DFT results

Q: What does r2SCAN meta-GGA give for a neutral oxygen monovacancy (V_O) (next to 2 W) in HfO5W [C2, no. 5] (28-atom cell)?
A: The calculated largest energy gap near the Fermi level is 1.849 eV and the calculated energy of the lowest unoccupied state relative to the highest occupied state is 0.426 eV.

Task: estimate the HSE06 hybrid DFT result for a neutral platinum monovacancy (V_Pt) in HfPtSi [Pnma, no. 62] (24-atom cell).
Answer: calculated energy of the lowest unoccupied state relative to the highest occupied state 0.000 eV

Task: estimate the PBEsol+D3 result for a (101)-oriented surface of As2BaCu2 [I4/mmm, no. 139] (11.8 Å film).
Answer: DOS near EF (about ±0.2 eV) 0.485 states/eV per atom

Q: What does EAM (force field) give for the (100) surface of TiMo [Cmmm] (4.7 Å film)?
A: The specific surface energy is 2.03 J/m2.

Task: estimate the DFT (PBEsol) result for a (100)-oriented surface of ordered ZnS0.8Te0.2 [I-4m2, no. 119] (5.9 Å film).
Answer: electron affinity (EA) 3.74 eV

Q: What does PET-OMAD-S (machine-learned potential) give for a (100)-oriented surface of AgIrSi2 [Pmn21, no. 31] (7.1 Å film)?
A: The specific surface energy is 1.11 J/m2.

Q: What does r2SCAN meta-GGA give for a neutral carbon monovacancy (V_C) (next to 6 Ti) in C3Ti2Zr [P-3m1, no. 164] (24-atom cell, from the pure elements)?
A: The E_form is 1.21 eV.

Measurements on ZnTe (zincblende, F-43m) find an electron affinity of 3.53 eV (300 K).
Task: estimate the DFT (PBEsol) result for the (10-10) surface of wurtzite ZnTe [P63mc] (11.1 Å film).
Answer: electron affinity (EA) 3.47 eV

Q: What does DFT (PBEsol) give for a germanium atom occupying a silicon lattice site (Ge_Si) in CoNiSi4 [P4/mmm, no. 123] (6.25% Ge)?
A: The lattice parameter a is 3.785 Å, the cell length c is 5.348 Å, the average nearest-neighbor distance at the 10-coordinate dopant site is 2.557 Å and the volume change per atom is 0.962 %.

Task: estimate the r²SCAN+D3(BJ)-ATM result for a neutral fluorine interstitial (F_i) in orthorhombic La2O7Ti2 [Cmc21, no. 36] (44-atom cell).
Answer: total magnetization of the cell 1 μ_B and maximum site-projected spin moment 0.504 μ_B

Q: What does DFT (PBE) give for a gallium atom occupying a germanium lattice site (Ga_Ge) (site 2 of 3) in Ge3N8Si2Sn [Pm, no. 6] (1 in 6)?
A: The lattice parameter a is 7.915 Å, the b lattice parameter is 3.109 Å, the cell length c is 8.114 Å, the average nearest-neighbor distance at the 4-coordinate dopant site is 1.891 Å and the volume change per atom is 0.648 %.

Task: estimate the optB86b-vdW result for a two-dimensional structure of BiInSnTe4 [R3m, no. 160] (1 layer) (remark: doubtful: it includes the strain energy of another functional's geometry).
Answer: ΔHf -0.20 eV/atom

Q: What does r²SCAN+rVV10 give for a neutral Cd interstitial in Cd3S2Se [P3m1] (24-atom cell)?
A: The maximum site-projected spin moment is 0.000 μ_B.

Q: What does PET-OMat-S (machine-learned potential) give for C2SiW [P63mc, no. 186]?
A: The modulus of rigidity (Hill average) is 88.10 GPa, the Young's modulus E in the Hill approximation is 232.6 GPa, the elastic constant C11 is 348.3 GPa, the elastic constant C12 is 198.8 GPa, the elastic constant C13 is 92.00 GPa and the elastic constant C33 is 480.7 GPa.

Q: What does r2SCAN meta-GGA give for a (10-11)-oriented surface of AlB2-type B2Mo (8.2 Å film)?
A: The DOS near EF (about ±0.2 eV) is 0.454 states/eV per atom.

Task: estimate the r²SCAN+D3(BJ) result for face-centered cubic Au (remark: doubtful).
Answer: DOS near EF (about ±0.4 eV) 0.333 states/eV per atom